Simulation summary

We ran HSE06 hybrid DFT on tetragonal MgN2Sn [I4_1/amd] and found that its electron effective mass is 0.21 m0.
When Al7P3AsSb3 [R3m] is calculated with HSE06 hybrid DFT, the computed E_gap is 0.93 eV.
When tetragonal N3Sn2Y [I4/mmm] is calculated with DFT (PBEsol), the heat of formation is -0.28 eV atom⁻¹.
We ran HSE06 hybrid DFT on orthorhombic IrRuW2 [Cmmm] (remark: doubtful: it includes the strain energy of another functional's geometry) and found that its heat of formation is -0.13 eV atom⁻¹.
When orthorhombic SSi2 [Cmcm] (2 GPa) is calculated with vdW-DF-C09, the computed E_gap is 0.00 eV.
We ran DFT (PBEsol) on monoclinic Ge2PbTe3 [Cm] (-2% biaxial strain parallel to (001)) (remark: doubtful) and found that its ⟨ε∞⟩ is 42.19 and its mean long-wavelength refractive index is 6.495.
When cubic Al3In5Pd4 [P-43m] is calculated with DFT-LDA, the heat of formation is -0.47 eV atom⁻¹.
When orthorhombic In6P5Sb [C222] is calculated with DFT (PBEsol) (remark: doubtful: the gap is so narrow that the bands may be inverted), the electron effective mass is 0.02 m0.